First-principles data

According to rev-vdW-DF2, adsorbed HCHO on Al-terminated Al3Ta(110) (remark: this method missed its lab check on binding energies) has a ΔG_ads (harmonic approximation, 200 °C, 10 Pa) of -0.30 eV, a ΔG_ads (harmonic approximation, 300 °C, 10 Pa) of -0.03 eV and a ΔG_ads (harmonic approximation, 400 °C, 10 Pa) of 0.23 eV.
At the RPBE//rev-vdW-DF2 level, the Si-terminated MoSi2(10-11) slab (hexagonal bulk structure) with MoOBr4 adsorbed (remark: the same calculation in rev-vdW-DF2 missed its lab check on binding energies; the surface itself rearranges) shows a ΔG_ads (harmonic approximation, 200 °C, 10 Pa) of -0.03 eV, a ΔG_ads (harmonic approximation, 300 °C, 10 Pa) of 0.26 eV and a ΔG_ads (harmonic approximation, 400 °C, 10 Pa) of 0.55 eV.
At the optB88-vdW//rev-vdW-DF2 level, SiH3OC(CH3)(CHC(CH3)(O)) adsorbed on the Ir(211) surface (remark: the same calculation in rev-vdW-DF2 missed its lab check on binding energies; a lower, chelated state may have been missed; some starts fell apart, so it may be short-lived) shows a ΔG_ads (harmonic approximation, 200 °C, 10 Pa) of -1.33 eV, a ΔG_ads (harmonic approximation, 300 °C, 10 Pa) of -1.03 eV and a ΔG_ads (harmonic approximation, 400 °C, 10 Pa) of -0.72 eV.
At the optB88-vdW//rev-vdW-DF2 level, surface-bound SiCl3N(CH3)2 on silicon-terminated C54-TiSi2(111) (remark: the same calculation in rev-vdW-DF2 missed its lab check on binding energies) shows a ΔG_ads (harmonic approximation, 200 °C, 10 Pa) of 0.57 eV, a ΔG_ads (harmonic approximation, 300 °C, 10 Pa) of 0.84 eV and a ΔG_ads (harmonic approximation, 400 °C, 10 Pa) of 1.10 eV.
According to rev-vdW-DF2, H2 adsorbed on Co(0001) (remark: this method missed its lab check on binding energies) has a ΔG_ads (harmonic approximation, 200 °C, 10 Pa) of 0.65 eV, a ΔG_ads (harmonic approximation, 300 °C, 10 Pa) of 0.84 eV and a ΔG_ads (harmonic approximation, 400 °C, 10 Pa) of 1.02 eV.
At the RPBE//rev-vdW-DF2 level, CH3CH(CH3)NCH2 adsorbed on the (010) surface of NiSi with mixed Ni/Si termination (lattice parameters b < a < c) (remark: the same calculation in rev-vdW-DF2 missed its lab check on binding energies) shows a ΔG_ads (harmonic approximation, 200 °C, 10 Pa) of 0.07 eV, a ΔG_ads (harmonic approximation, 300 °C, 10 Pa) of 0.36 eV and a ΔG_ads (harmonic approximation, 400 °C, 10 Pa) of 0.64 eV.
According to optB88-vdW//rev-vdW-DF2, BH2N(C(CH3)(NCH3))(CH3) adsorbed on Ru(0001) (remark: the same calculation in rev-vdW-DF2 missed its lab check on binding energies) has a ΔG_ads (harmonic approximation, 200 °C, 10 Pa) of -1.69 eV, a ΔG_ads (harmonic approximation, 300 °C, 10 Pa) of -1.35 eV and a ΔG_ads (harmonic approximation, 400 °C, 10 Pa) of -1.01 eV.
According to optB88-vdW//rev-vdW-DF2, Al(CH3CH(CH2)CH3)Cl2* on Al/Ni-terminated NiAl(110) (remark: the same calculation in rev-vdW-DF2 missed its lab check on binding energies) has a ΔG_ads (harmonic approximation, 200 °C, 10 Pa) of -0.48 eV, a ΔG_ads (harmonic approximation, 300 °C, 10 Pa) of -0.19 eV and a ΔG_ads (harmonic approximation, 400 °C, 10 Pa) of 0.09 eV.
According to RPBE//rev-vdW-DF2, BF3 on Mo(111) (remark: the same calculation in rev-vdW-DF2 missed its lab check on binding energies) has a ΔG_ads (harmonic approximation, 200 °C, 10 Pa) of 0.65 eV, a ΔG_ads (harmonic approximation, 300 °C, 10 Pa) of 0.90 eV and a ΔG_ads (harmonic approximation, 400 °C, 10 Pa) of 1.14 eV.
According to optB88-vdW//rev-vdW-DF2, Al(N(CH3)2)2(EtCp) adsorbed on Al/Ir-terminated IrAl(110) (remark: the same calculation in rev-vdW-DF2 missed its lab check on binding energies) has a ΔG_ads (harmonic approximation, 200 °C, 10 Pa) of -1.64 eV, a ΔG_ads (harmonic approximation, 300 °C, 10 Pa) of -1.28 eV and a ΔG_ads (harmonic approximation, 400 °C, 10 Pa) of -0.93 eV.
According to rev-vdW-DF2, CH3CH(CH3)NCHCH3 adsorbed on Si-terminated CoSi2(111) (remark: this method missed its lab check on binding energies) has a ΔG_ads (harmonic approximation, 200 °C, 10 Pa) of 0.26 eV, a ΔG_ads (harmonic approximation, 300 °C, 10 Pa) of 0.56 eV and a ΔG_ads (harmonic approximation, 400 °C, 10 Pa) of 0.86 eV.
According to rev-vdW-DF2, SiH2(CH3)2 adsorbed on Cu(111) (remark: this method missed its lab check on binding energies) has a ΔG_ads (harmonic approximation, 200 °C, 10 Pa) of 0.64 eV, a ΔG_ads (harmonic approximation, 300 °C, 10 Pa) of 0.87 eV and a ΔG_ads (harmonic approximation, 400 °C, 10 Pa) of 1.10 eV.
At the r2SCAN+rVV10//rev-vdW-DF2 level, SiH3CH3 adsorbed on Si-terminated tetragonal WSi2(112) (remark: the same calculation in rev-vdW-DF2 missed its lab check on binding energies) shows a ΔG_ads (harmonic approximation, 200 °C, 10 Pa) of 0.72 eV, a ΔG_ads (harmonic approximation, 300 °C, 10 Pa) of 0.92 eV and a ΔG_ads (harmonic approximation, 400 °C, 10 Pa) of 1.12 eV.
According to r2SCAN+rVV10//rev-vdW-DF2, MoF3(ads) on β-Mo2N(001) (Mo/N-term.) (remark: the same calculation in rev-vdW-DF2 missed its lab check on binding energies) has a ΔG_ads (harmonic approximation, 200 °C, 10 Pa) of -3.42 eV, a ΔG_ads (harmonic approximation, 300 °C, 10 Pa) of -3.13 eV and a ΔG_ads (harmonic approximation, 400 °C, 10 Pa) of -2.84 eV.
According to optB88-vdW//rev-vdW-DF2, CpH adsorbed on Si-terminated TiSi(210) (axes b < c < a) (remark: the same calculation in rev-vdW-DF2 missed its lab check on binding energies) has a ΔG_ads (harmonic approximation, 200 °C, 10 Pa) of 0.42 eV, a ΔG_ads (harmonic approximation, 300 °C, 10 Pa) of 0.69 eV and a ΔG_ads (harmonic approximation, 400 °C, 10 Pa) of 0.96 eV.
According to optB88-vdW//rev-vdW-DF2, cyclic CH2CH2CH2CH2CH2CH2 adsorbed on the Rh(211) surface (remark: the same calculation in rev-vdW-DF2 missed its lab check on binding energies) has a ΔG_ads (harmonic approximation, 200 °C, 10 Pa) of 0.18 eV, a ΔG_ads (harmonic approximation, 300 °C, 10 Pa) of 0.41 eV and a ΔG_ads (harmonic approximation, 400 °C, 10 Pa) of 0.63 eV.